When Ba3Ca3Sr2Ta4O18 (P-6, no. 174) is calculated with MACE-MPA-0 (machine-learned potential) (remark: doubtful: the cell and its end members may not have kept one structure), the energy of mixing from Ba3SrTa2O9 and Ca3SrTa2O9 in the P63/m structure is 33.52 meV/atom.